{"formula": "Ga2SbP", "sg": "I-42d, no. 122", "xc": "r2SCAN+rVV10", "lattice thermal conductivity along the a axis at room temperature from the Boltzmann transport equation with r2SCAN [W/m·K]": 28.33, "lattice thermal conductivity along the b axis at room temperature (BTE, r2SCAN) [W/m·K]": 28.33, "lattice thermal conductivity along the c axis at room temperature (BTE, r2SCAN) [W/m·K]": 25.09, "Λ_50 at room temperature (phonon BTE, r2SCAN) [nm]": 286.1, "directionally averaged lattice thermal conductivity κ_l at room temperature for a monoisotopic composition (Peierls–Boltzmann equation, r2SCAN) [W/m·K]": 28.34, "four-phonon scattering rate of heat-carrying phonons normalized to their total rate at room temperature (Boltzmann equation, r2SCAN functional) [%]": 14.0}
{"formula": "W2Li2O7", "sg": "P-1, no. 2", "xc": "r2SCAN", "r2SCAN-calculated ε_inf": 3.48}
{"formula": "TiTaSi", "sg": "Fddd", "xc": "r2SCAN", "K_0 [GPa]": 190}
{"formula": "AlGa3U2", "sg": "P63/mmc, no. 194", "xc": "r2SCAN", "formation enthalpy [eV atom⁻¹]": -0.3}
{"formula": "CuNb2CS2", "sg": "P3m1", "xc": "r2SCAN", "density ρ [g/cm3]": 6.13, "energy above the convex hull of competing phases [meV atom⁻¹]": 36, "E_coh [eV atom⁻¹]": 5.90, "DOS at E_F [per eV per atom]": 0.25}
{"formula": "MgC2O4", "sg": "P21/c, no. 14", "case": "temperature: 300, mass of: Mg, mass: 65.4", "xc": "Boltzmann equation in r2SCAN, with Mg's mass set to 65.4", "average lattice thermal conductivity at room temperature (BTE, r2SCAN) with the atomic mass of one element changed [W/m·K]": 5.38, "phonon thermal conductivity κ_ph in the highest-κ direction at room temperature, from the Boltzmann equation with r2SCAN and a modified mass for one element [W/m·K]": 8.18, "minimum over directions of the lattice thermal conductivity κ_l at room temperature from r2SCAN Boltzmann transport with mass substitution on one element [W/m·K]": 3.77, "ratio of maximum to minimum directional lattice thermal conductivity at room temperature from the Boltzmann transport equation with r2SCAN and an altered atomic mass for one element": 2.17, "r2SCAN BTE isotope-pure κ_ph at room temperature, averaged over directions, with one element assigned a different mass [W/m·K]": 5.46, "average phonon linewidth-to-frequency ratio at room temperature from the r2SCAN Boltzmann transport equation with the mass of one element modified [%]": 2.24}
{"formula": "Ga2CuLiTe4", "sg": "I-4, no. 82", "case": "temperature: 300, mass of: Li, mass: 108.0", "xc": "Boltzmann equation in r2SCAN+rVV10, with Li's mass set to 108", "average lattice thermal conductivity at room temperature (BTE, r2SCAN) with the atomic mass of one element changed [W/m·K]": 4.39, "phonon thermal conductivity κ_ph in the highest-κ direction at room temperature, from the Boltzmann equation with r2SCAN and a modified mass for one element [W/m·K]": 4.41, "minimum over directions of the lattice thermal conductivity κ_l at room temperature from r2SCAN Boltzmann transport with mass substitution on one element [W/m·K]": 4.39, "ratio of maximum to minimum directional lattice thermal conductivity at room temperature from the Boltzmann transport equation with r2SCAN and an altered atomic mass for one element": 1.00, "r2SCAN BTE isotope-pure κ_ph at room temperature, averaged over directions, with one element assigned a different mass [W/m·K]": 4.50, "average phonon linewidth-to-frequency ratio at room temperature from the r2SCAN Boltzmann transport equation with the mass of one element modified [%]": 1.60}
{"formula": "Cr3B4", "sg": "Immm", "xc": "r2SCAN", "K_0 [GPa]": 215}